monoclinic HfO2 [P21/c], F on O's site next to interstitial H, on the O site with 4 Hf neighbours at a mean 2.20 Å, net spin 1 μB at charge -1 and 0 μB at charge -2, in a metastable form at charge -1
functional: DFT (r2SCAN)
remark: it has rearranged away from the named sites; one charge is never the lowest (negative U); such energies were too low in their lab check
vertical photoionization energy (electron release from charge -2): 1.00 eV